DFT results

- Ru(0001) with adsorbed CH2C(O)CHC(C)O: optB88-vdW//rev-vdW-DF2 (remark: the same calculation in rev-vdW-DF2 missed its lab check) reaction energy to form it from the gases CH4, H2O and H2 5.13 eV
- Mo(110) with adsorbed CH2CHCH2: RPBE//rev-vdW-DF2 (remark: the same calculation in rev-vdW-DF2 missed its lab check) formation energy relative to CH4(g) and H2(g) 2.42 eV
- an O vacancy holding two H in amorphous InGaZnO4 of low density (5.24 g/cm³), mean over sites, Fermi level at the conduction band minimum, against ½O2 and ½H2: HSE06 (remark: a learned potential made the glass; not checked against measurements) energy of formation for charge state +2 3.10 eV, energy of formation for charge state 0 3.79 eV
- Rh(CH3)Cl2 adsorbed on Rh(111): RPBE//rev-vdW-DF2 (remark: the same calculation in rev-vdW-DF2 missed its lab check) energy of formation from Rh(s), CH4(g), HCl(g) and H2(g) 0.55 eV